Computed values

amorphous In-Ga-Zn oxide (In:Ga:Zn = 2:3:1), O atom (neighbours Ga at 1.81 Å (which has 4 O), Ga at 1.92 Å (5 O), In at 2.12 Å (6 O)), defect-free, quenched sample 1, 1 eV broadening, energy scale calibrated to ZnO's measured peak
functional: LAK with a full core hole on r2SCAN geometries
remark: not checked against measurements; a learned potential made the glass
maximum cross-section σ_max of the 1st of 4 O K-edge absorption peaks: 0.88 Mb
X-ray absorption cross-section σ at the 2nd of 4 O K-edge peaks: 0.94 Mb
maximum cross-section of the 3rd of 4 peaks in the O K-edge absorption spectrum: 0.36 Mb
photoabsorption cross-section σ at O K-edge peak 4 of 4: 0.35 Mb

a-InGaZnO4 (low density, 5.53 g/cc), O atom (neighbours Ga at 1.93 Å (which has 4 O), Ga at 1.96 Å (4 O), Ga at 1.97 Å (4 O), Ga at 2.13 Å (5 O); 2.21 Å from the defect) at an O vacancy (charge +2; the missing O was bonded to 2 Ga and 1 Zn; nearest metals Ga at 1.8 Å, Zn at 2.0 Å, Ga at 2.1 Å, Ga at 3.3 Å and Ga at 3.7 Å), 1 eV line broadening, absolute energy scale set by the measured peak of ZnO
functional: r2SCAN with half a core hole
remark: not checked against measurements; a learned potential made the glass
σ_abs at the only O K-edge peak: 1.42 Mb